DFT results

scheelite-type BaWO4 in I41/a, -3.6% uniaxial strain along [001] / HSE06 / V/N 16.7 Å^3/atom
Ta4VMo in Amm2 / PBEsol / average DOS within approximately ±0.2 eV of the Fermi level 1.230 states/eV per atom
NdAuIn3 in I4mm / HSE06 / average DOS within approximately ±0.2 eV of the Fermi level 0.223 states/eV per atom / spin polarisation of the electronic states near the Fermi level 4.89 % / maximum local spin moment 3.102 Bohr magnetons
Y4Si5Ge3 in C2, at the lattice parameters of Y4Sn3Si5 / HSE06 / theoretical E_gap 0.00 eV
Cu4Ge in P4/nbm / optB88-vdW (remark: doubtful) / average DOS within approximately ±0.2 eV of the Fermi level 0.243 states/eV per atom
Co5Ni2Si2Ge2 in P3m1 / mBEEF (remark: doubtful: it includes the strain energy of another functional's geometry) / ΔE_f -0.27 eV atom⁻¹
Ni5Ag3 in Fmmm, -2.4% [100] uniaxial strain / r2SCAN / net magnetization 0.38 μ_B/atom
C18H10F2N2S4 in P-1 / rVV10 / theoretical E_gap 0.00 eV
Na2MgCl2Br2 in Cmmm / PBEsol / Debye temperature Θ_D from the average sound velocity 223.9 K
Sn4SiC3 in P-6m2 / HSE06 / theoretical E_gap 0.00 eV
Hg5S3Se2 in Cm, +0.8% [010] uniaxial strain / vdW-DF-C09 / V/N 27.6 Å^3/atom
In2C3P6 in Cmmm / SevenNet-0 (machine-learned potential) (remark: doubtful: it relaxed to a cell whose proportions differ from the given one's by over 8%) / ΔE_f 0.64 eV atom⁻¹
InGaAlP3 in P3m1 / PBEsol (remark: without LO-TO splitting) / maximum zone-center phonon frequency (no LO-TO splitting) 430 cm-1
Rb2CuAuCl2Br4 in I4/mmm, pressurized to 1 GPa / GW (G0W0 from HSE06) / theoretical E_gap 1.08 eV
Ti2Sn3S5Se5 in Cm / PET-OMat-S+D3(BJ) (machine-learned potential) (remark: without LO-TO splitting) / maximum zone-center phonon frequency (no LO-TO splitting) 356 cm-1
In2SeS, sheet / LDA / theoretical E_gap 1.46 eV
C4H16B5NO11 in P1, biaxially strained by +1.5% in the (001) plane / HSE06+D3 / a-axis lattice constant 9.030 Å / lattice parameter b 9.507 Å / c-axis length 9.559 Å / volumetric mass density 1.480 g/cm3 / avg. NN distance r_NN 1.150 Å / shortest B nearest-neighbour distance 1.352 Å
Na3Li3Zn2NiO6 in P31m / r2SCAN / net magnetization 0.13 μ_B/atom
BeHg2Te2Se in Cm / PBEsol (remark: without LO-TO splitting) / maximum zone-center phonon frequency (no LO-TO splitting) 466 cm-1
Ir5GaAl4 in P4/mmm / HSE06 / theoretical E_gap 0.00 eV
Y4CuAg2In in R-3m / PET-MAD-S 1.6 (machine-learned potential) / G_Hill 29.27 GPa / Hill-averaged Young's modulus 76.07 GPa / elastic modulus C11 106.0 GPa / elastic modulus C12 50.38 GPa / elastic modulus C13 37.15 GPa / elastic modulus C33 108.0 GPa
Sc5Pt4Si in P4/mmm / vdW-DF / theoretical E_gap 0.00 eV
BeZn3Se4 in P-43m / HSE06 / V/N 21.5 Å^3/atom
DyPdCu3Au in R3m / PBEsol / net magnetization 0.79 μ_B/atom
MnP-type PdSi in Pnma / HSE06 / theoretical E_gap 0.00 eV [experiment: band gap = 0 eV (B31, a metal, no gap)]
CoFe7 in Fm-3m / HSE06 (remark: doubtful) / V/N 12.6 Å^3/atom
CsNbCl6 in F-43m / PBEsol / G_Hill 2.07 GPa / Hill-averaged Young's modulus 5.55 GPa / elastic modulus C11 7.46 GPa / elastic modulus C12 4.82 GPa / elastic modulus C44 2.81 GPa
La2CoIn8 in P4/mmm / PBEsol / V/N 23.9 Å^3/atom
MoSnS2Te2 in P-3m1, on the lattice of ZrSnS2Te2 / HSE06 / theoretical E_gap 0.00 eV
AuCu3-type PuAl3 / r2SCAN / V/N 18.9 Å^3/atom
Li2TiF6 in P4_2/mnm, biaxially strained by +1.6% in the (100) plane / evGW0@r²SCAN / theoretical E_gap 9.55 eV
ZrPdNi2Si4 in Pm / r2SCAN / average DOS within approximately ±0.2 eV of the Fermi level 0.384 states/eV per atom